First-principles data

Q: What does r2SCAN give for a (110)-oriented AuAgIn surface in I4mm (4.5-Å-thick slab) (remark: doubtful)?
A: The DOS within ~0.2 eV of E_F is 0.558 states/eV per atom.